Calculated properties

We ran scalar-relativistic r²SCAN on an isolated pair of neutral Ti and Pd atoms (lowest electronic state found) and found that its HOMO energy at 2 Å is -3.47 eV.
When F on O's site in amorphous In-Ga oxide (In:Ga = 3:1) (mean over sites) is calculated with HSE06 (relaxed in HSE06) (remark: a learned potential made the glass; not checked against measurements; the sites that gave a value needn't be typical), the incorporation energy of ½F2 into the O vacancy (initial charge 0, final charge +1, Fermi energy at the CBM, negative if exothermic) is -4.55 eV.
When the ligand transfer F* + Si(CH3)4 → CH3* + SiF(CH3)3, which hands CH3 to a top Sc atom (originally bonded to 5 F) on 5-coordinated surface site of ScF3 (100) (surface unit cell of 1.62 nm²) is calculated with RPBE//r²SCAN+rVV10 (remark: r2SCAN+rVV10 missed its lab check on barriers), the barrier height measured from the adsorbed state is 2.38 eV, the saddle-point energy relative to the separated reactants is 2.30 eV and the energy barrier of the back reaction from the adsorbed products is 1.06 eV.
When interstitial O near the interface of amorphous Al2O3 on amorphous InGaZnO4 (3.9 Å into the amorphous InGaZnO4 from interface 1, bonded to 1 Ga + 2 O at charge +2, bonded to 1 Ga + 2 In at charge -2) is calculated with HSE06 (remark: one site in one model; its depth differs with its charge; this method missed its lab check; includes rebonding), the vertical defect level above the valence band edge of amorphous InGaZnO4, charge state +1 to 0 is 3.19 eV, the energy gained by relaxing the defect in charge state 0 from the geometry of charge state +1 is 1.93 eV and the mass-weighted distortion ΔQ (+1/0) is 21.5 amu^½ Å.